First-principles data

| formula | space group | system | theory | remark | relaxation volume ΔV_rel of the -1 charge state, Fermi energy at the valence band edge [Å^3] | relaxation volume ΔV_rel of the -1 charge state, Fermi energy at the conduction band edge [Å^3] | formation energy shift per percent of tensile biaxial (001) strain, q = -1, at E_F = E_V [meV/%] | strain sensitivity of the charged-state formation energy at the VBM, q = -1, uniaxial tensile stress along [100], signed per unit tensile strain [meV/%] |
|---|---|---|---|---|---|---|---|---|
| polar orthorhombic hafnia | Pca2_1, orthorhombic | Vac(O)-Sc(Hf) associate, minimum-energy configuration at every charge state | r2SCAN | not checked against measurements | -1.5 | -3.3 | 11 | 27 |